Computed values

* LaRh2Ga2 (space group I4/mmm): r2SCAN meta-GGA formation energy per atom -0.9 eV per atom
* LiSrSbS3 (space group P21/c): r2SCAN meta-GGA formation energy per atom -1.4 eV per atom